DFT results

* a-InGaZnO4 (cooling rate 270 K/ps), O atom (bonded to 2 In and 1 Zn; 3.11 Å from the defect) at interstitial H (charge -1; as H on metal; nearest metals In at 1.8 Å, In at 2.8 Å, Zn at 3.1 Å, Ga at 3.1 Å and Zn at 3.3 Å): r2SCAN meta-GGA (remark: such values missed their lab check; a learned potential made the glass; usually not the lowest form at this charge; the sign means little, as η is near 1) ¹⁷O quadrupolar coupling constant C_Q 5.28 MHz, electric field gradient asymmetry parameter 0.97
* reaction cyclo[CH(Si)CHCHCHCH]* → (Cp)* + Si* on Si-terminated ZrSi2(021) (axes c < a < b): harmonic transition-state theory on r²SCAN+rVV10//rev-vdW-DF2 (remark: the same calculation in rev-vdW-DF2 missed its lab check on barriers; the saddle has no imaginary mode on a rigid slab) log10 k_fwd (s⁻¹) at 200 °C 8.6, log10 k_fwd (s⁻¹) at 300 °C 9.2, log10 k_fwd (s⁻¹) at 400 °C 9.6, log10 kb (s⁻¹ per site, unit coverages) at 300 °C 7.5
* CuCl(110), top Cu atom (originally bonded to 3 Cl) carrying 2 CNCH3, 1.60 nm² cell: r²SCAN+rVV10 (remark: the whole slab distorted, so it may not be the real surface) Bader charge on Cu 0.61 e, sum of the Bader charges of the ligands 0.02 e, outward displacement of the Cu atom 1.54 Å, shortest bond length between the Cu atom and the surface 2.32 Å, number of remaining Cu–surface bonds 1
* aqueous equilibrium [B(OH)4]⁻ + C4H6O6 ⇌ [B(C4H4O6)(OH)2]⁻ + 2 H2O, ligand, in any protonation state: L-tartrate: ωB97M-V/SMD//B3LYP-D4 with no outer waters (remark: not checked against measurements, and ωB97M-V/SMD's mean absolute error on binding constants is 8.1 log units) decimal logarithm of the equilibrium constant K at 25 °C 10.8, ΔrG° at 25 °C -61.4 kJ mol⁻¹
* (101) face of alpha-cristobalite SiO2 carrying 4.9 hydroxyls per square nanometre as single silanols, Hf atom (in C9H17HfN2O3; bonded to 2 N and C, and to 2 O of the surface) of the adsorbed product of the step O-Hf(C5H5)(NMe2)2* + O3 → O-Hf(NMe2)2(C5H5O3)* (earlier: HfCp(NMe2)3 binds at O-H and loses NMe2 as HNMe2), adsorbate coverage of 0.61 per nm²: PBEsol ΔSCF on r²SCAN+rVV10 geometries (remark: its lab check passed, but had no case like this; its calibration, in a metal, may not carry over; the product may have lower forms; less sure for a transition metal in a compound) Hf 4f7/2 BE (vs. E_vac of the adsorbate-free surface, one-point calibration to experiment) 21.18 eV
* amorphous SiO2 with one OH group to six Si (modelled as Si36O75H6), one Xe atom: transition-state theory on r²SCAN+rVV10 (remark: not checked against measurements; the glass is a bond-switching model; uncertain by an order of magnitude or more; a real film may be far more permeable) 5-cell median of log₁₀ permeability at 25 °C in the dilute limit, with permeability in mol·m/(m²·s·Pa) -44.6, 5-cell median of log₁₀ permeability at 200 °C in the dilute limit, with permeability in mol·m/(m²·s·Pa) -33.3, 5-cell median of log₁₀ permeability at 400 °C in the dilute limit, with permeability in mol·m/(m²·s·Pa) -27.5
* a shorted capacitor of tetragonal (P4mm) PbZr0.5Ti0.5O3 (001) between SrO-ended SrMoO3(001) electrodes, 17 cation planes thick, ending in (Zr,Ti)O2, ordered alloy, cubic perovskite SrMoO3 strained to fit the film, abrupt single-domain model: LDA on r²SCAN+rVV10 geometries (remark: the same calculation in r2SCAN+rVV10 missed its lab check; carriers spilled into the film in r2SCAN+rVV10, so barriers and fields reflect a pinned band edge, not the interface; includes any change in the interface's bonding) change in electron Schottky barrier height on polarization reversal (P away from minus toward the electrode) 1.54 eV
* non-crystalline In-Ga oxide of metal composition In:Ga = 1:2, O atom (bonded to 1 In and 2 Ga; 2.44 Å from the defect) at an O vacancy holding one H (charge -1; as H on metal; the missing O was bonded to 1 In and 3 Ga; nearest metals In at 2.0 Å, Ga at 2.1 Å, Ga at 2.2 Å, Ga at 2.4 Å and Ga at 3.2 Å): LAK on r²SCAN geometries (remark: such values missed their lab check; a learned potential made the glass; metals trap two of the electrons, and in HSE06 such forms are almost never as stable as charge +1) ¹⁷O quadrupolar coupling constant C_Q 5.19 MHz
* SiGe (F-43m) with Bi on 3.12% of the Si sites (7.3×10²⁰ cm⁻³), ordered alloy, periodic array of neutral dopants, at the undoped r2SCAN lattice, no spin-orbit coupling: LAK on r²SCAN geometries (remark: not checked against measurements) shift with doping of the lowest-lying state of the split conduction band minimum (CBM) -0.088 eV, spectral weight of the lowest sublevel of the split CBM 80 %, shift of the second-lowest split CBM level upon doping 0.056 eV, spectral weight of the second-lowest level formed by splitting of the conduction band edge Ec 13 %
* SiHCl_ads → SiH_ads + Cl_ads on silicon-terminated Mo3Si(110): harmonic transition-state theory on rev-vdW-DF2 (remark: this method missed its lab check on barriers) log10 k_fwd (s⁻¹) at 200 °C 8.3, log10 k_fwd (s⁻¹) at 300 °C 9.1, log10 k_fwd (s⁻¹) at 400 °C 9.7, log10 kb (s⁻¹ per site, unit coverages) at 300 °C 9.5
* an isolated pair of neutral Be and S atoms, lowest electronic state found, relative to the separate atoms: scalar-relativistic MP2 (remark: not checked against measurements) interaction energy at a separation of 0.8 Å 49.15 eV, interaction energy at a separation of 0.9 Å 33.06 eV, interaction energy at a separation of 1 Å 21.15 eV, interaction energy at a separation of 1.1 Å 12.20 eV, interaction energy at a separation of 1.2 Å 5.889 eV, interaction energy at a separation of 1.3 Å 1.700 eV
* am-In2O3, O atom (neighbours In at 2.10 Å (which has 5 O), In at 2.11 Å (6 O), In at 2.13 Å (5 O); 2.68 Å from the defect) at interstitial H (charge -1; as H on metal; nearest metals In at 1.8 Å, In at 2.0 Å, In at 2.5 Å, In at 3.3 Å and In at 3.7 Å): r2SCAN meta-GGA (remark: not checked against measurements; a learned potential made the glass; usually not the lowest form at this charge; without the cell's charged background, about 0.2 eV higher per unit of positive charge; with the core hole its sign may differ) initial-state O 1s core-level shift (CLS) from the mean O binding energy in the defect-free film -0.51 eV, initial-state O 1s core-level binding energy shift relative to the same atom in the defect-free structure -0.76 eV
* isolated neutral Si–Cr diatomic system, lowest potential curve found, separated-atom asymptote set to zero: scalar-relativistic Hartree-Fock (remark: not checked against measurements) interaction energy at a separation of 1 Å 68.12 eV, interaction energy at a separation of 1.1 Å 44.39 eV, interaction energy at a separation of 1.2 Å 28.98 eV, interaction energy at a separation of 1.3 Å 19.39 eV, interaction energy at a separation of 1.4 Å 13.22 eV, interaction energy at a separation of 1.5 Å 9.094 eV
* BaSi in Cmcm, axes c < a < b: PBEsol + Boltzmann transport with electron-phonon scattering (remark: the same calculation in r2SCAN missed its lab check on Hall coefficients for a constant mean free path; so anisotropic that a polycrystal's value can lie far from the mean; the functionals disagree on the Hall coefficient's sign) low-field Hall coefficient R0 for H ∥ a at T = 295 K -24.2 ×10⁻¹⁰ m³/C, ordinary RH at 295 K (H ∥ b, low-field limit, negative if electron-like) 32.2 ×10⁻¹⁰ m³/C, low-field ordinary RH (295 K, H ∥ c) -27.8 ×10⁻¹⁰ m³/C, ordinary RH at 295 K (low-field limit, directional average, negative if electron-like) -6.61 ×10⁻¹⁰ m³/C, Hall mobility μH limited by electron-phonon scattering (T = 295 K, from orientationally averaged quantities) 11 cm2/V·s
* a-InGaZnO (In:Ga:Zn = 5:1:6), O atom (bonded to 1 In, 1 Ga and 2 Zn; 3.08 Å from the defect) at interstitial H (charge +1; as a hydroxyl; nearest metals Zn at 2.6 Å, Zn at 2.6 Å, In at 2.6 Å, Zn at 2.8 Å and Zn at 2.8 Å): r2SCAN meta-GGA (remark: not checked against measurements; a learned potential made the glass; includes a lasting rearrangement of the glass; without the cell's charged background, about 0.2 eV higher per unit of positive charge; with the core hole its sign may differ) initial-state O 1s core-level shift (CLS) from the mean O binding energy in the defect-free film 0.40 eV, initial-state O 1s core-level binding energy shift relative to the same atom in the defect-free structure 0.04 eV
* the gas-phase dissociative ionization e⁻ + NCl2Br → NClBr⁺ + Cl + 2 e⁻: CCSD(T)//ωB97X-D3(BJ) (remark: not checked against measurements) thermodynamic energy threshold E_thr at 0 K 11.27 eV
* gas-phase electron–WF3Cl3 collision process yielding the WF2Cl3⁺ fragment ion, a neutral F atom and 2 free electrons: r²SCAN-D4//ωB97X-D3(BJ) (remark: not checked against measurements) thermodynamic energy threshold E_thr at 0 K 12.83 eV
* a-InGaZnO (In:Ga:Zn = 1:1:4), Ga atom (bonded to 4 O; 2.35 Å from the defect) at interstitial H (charge -1; as H on metal; nearest metals In at 1.8 Å, Ga at 2.4 Å, Zn at 2.6 Å, Zn at 2.7 Å and Ga at 3.3 Å): r2SCAN meta-GGA (remark: not checked against measurements; a learned potential made the glass; usually not the lowest form at this charge; without the cell's charged background, about 0.2 eV higher per unit of positive charge; with the core hole its sign may differ) initial-state Ga 1s core-level shift (CLS) from the mean Ga binding energy in the defect-free film 0.44 eV, initial-state Ga 1s core-level binding energy shift relative to the same atom in the defect-free structure -0.32 eV
* (110) ZnF2, ligand transfer F* + Hhfac → hfac* + HF, which hands hfac to a top Zn atom (originally bonded to 5 F), surface unit cell of 1.65 nm²: HSE06-D3(BJ)//r²SCAN+rVV10 (remark: not checked against measurements) binding energy of the reactant on the surface before reaction (negative if bound) -1.05 eV, overall reaction energy for the lowest-energy surface structure found, separated reactants to separated products -0.39 eV
* amorphous HfO2 with 6.7 OH per nm², reaction O-H* + Ti(NMe2)4 → O-Ti(NMe2)3* + HNMe2 (Ti(NMe2)4 = tetrakis(dimethylamido)titanium), 1.19 nm² cell, gas at 10 Pa: transition-state theory on optB88-vdW//r²SCAN+rVV10 (remark: r2SCAN+rVV10 missed its lab check on sticking probabilities; one patch of a glass that a learned potential made; other bonds change too) log10 of the back-reaction rate constant in s⁻¹ at 250 °C 7.3, log10 of the probability of reaction per gas-surface collision at 250 °C 0.0
* LuCd3 in Cmcm, r2SCAN structure, axes c < a < b: HSE06 hybrid DFT average carrier speed at the Fermi level 9.16 ×10⁵ m/s
* α-Ge, Ti_Ge, μ_tot(q = -1) = 1 μB, μ_tot(q = -2) = 2 μB, q = -1 in a metastable atomic configuration: HISS (remark: it has rearranged away from the named sites; a lower state was found; this level is far from its measurements; such values missed their lab check) optical ionization energy (vertical) for electron detrapping from charge -2 0.10 eV, Eem^vert (h⁺ capture, initial q = -2) 0.96 eV
* an extra Al atom in amorphous HfSiO4, mean over cells' lowest sites: DD-PBE0 on r²SCAN geometries (remark: not checked against measurements; a learned potential made the glass; a charge between them is left out, as it didn't stay on the guest) (+1/+3) thermodynamic transition level above the valence band edge 5.11 eV
* solution reaction HF + Mo(O)2(OH)(OMo(O)2(OH)) → Mo(O)2F(OH) + Mo(O)2(OH)2 (solvent: water), pure water as a continuum only, non-dissociated solutes at 1 mol/L: ωB97M-V/SMD//B3LYP-D4 (remark: checked against only a few measurements; the continuum hydrates HF too weakly) free-energy change ΔG from reactants to products at 25 °C -15.1 kJ mol⁻¹, ΔrE (electronic) -7.0 kJ mol⁻¹